Computed values

ThCI (space group C2/m) was studied in r2SCAN+rVV10, where its E_form equals -1.03 eV/atom.
KAlGe (space group P4/nmm) was studied in r2SCAN+rVV10, where its E_form equals -0.28 eV/atom.
Within PBEsol, Sc2NS (space group R-3m) is found to have an E_form of -2.02 eV/atom.
CaCN₂ (space group P6₃/mmc) was studied in PBEsol, where its E_form equals -0.92 eV/atom. Experiment gives CaCN2 (F5_1, R-3m) a formation enthalpy of -350.6 kJ/mol (298 K).
Within r2SCAN+D4, Zn₃SCl₄ (space group I4̄m2) is found to have an E_form of -1.30 eV/atom.
TlSrCuI₄ (thallium strontium copper iodide) (space group Pnma) was studied in r2SCAN+rVV10, where its E_form equals -1.01 eV/atom.
CsCaICl2 (space group Cmcm) was studied in r2SCAN+rVV10, where its E_form equals -2.36 eV/atom.
LaZn2Ga2 (space group I4/mmm) was studied in r2SCAN, where its E_form equals -0.55 eV/atom.
Within r2SCAN, the Li-Zn-In compound LiZnIn (space group P6₃/mmc) is found to have an E_form of -0.21 eV/atom.
Within r2SCAN+rVV10, Cs₂AlBS₄ (space group Fddd) is found to have an E_form of -1.27 eV/atom.
Within r2SCAN+rVV10, TiTa6W (space group R-3m) is found to have an E_form of 0.02 eV/atom.
Within r2SCAN+rVV10, SbSeI (space group Pnma) is found to have an E_form of -0.33 eV/atom. Experiment gives it a formation enthalpy of -22.3 kcal/mol (vapour pressure measurement).
K₃Ag₃Sb₂ (potassium silver antimonide) (space group R3̄m) was studied in r2SCAN, where its E_form equals -0.43 eV/atom.
Ba2NH (space group P63/mmc) was studied in r2SCAN+rVV10, where its E_form equals -0.73 eV/atom.
Within r2SCAN, Li₇Ge₂ (lithium germanide) (space group Cmmm) is found to have an E_form of -0.34 eV/atom.
Within r2SCAN+rVV10, TiSnF₆ (titanium tin fluoride) (space group R3̄) is found to have an E_form of -3.20 eV/atom.
Sr(HF₂)F (space group P4/nmm) was studied in r2SCAN, where its E_form equals -3.22 eV/atom.
Within r2SCAN+rVV10, CsSnCl3 (space group Cmcm) is found to have an E_form of -1.68 eV/atom.
CsPd₅PbS₂ (cesium palladium lead sulfide) (space group P4/mmm) was studied in PBEsol, where its E_form equals -0.52 eV/atom.
Within r2SCAN, LaY₂Si (lanthanum yttrium silicide) (space group R3̄m) is found to have an E_form of -0.21 eV/atom.
Within PBEsol, NaLa₃I₄ (sodium lanthanum iodide) (space group P3̄m1) is found to have an E_form of -1.15 eV/atom.
Within PBE, CdSb₂O₆ (space group P3̄1m) is found to have an E_form of -1.32 eV/atom.
the Zr-Rh-Ga compound ZrRh₃Ga₂ (space group P3̄m1) was studied in r2SCAN, where its E_form equals -0.84 eV/atom.
LaMnCuGe2 (space group P4/nmm) was studied in r2SCAN, where its E_form equals -0.62 eV/atom.